Computed values

DFT (r2SCAN) run on BeHgSiGeAs4 (P2), 2 + 2 superlattice finished: electron effective mass m* = 0.24 m0
DFT (LDA) run on Hf3Zr3Ge2N (P31m, no. 157), superlattice period 1 + 1 finished: average DOS within approximately ±0.4 eV of the Fermi level = 0.825 states/eV per atom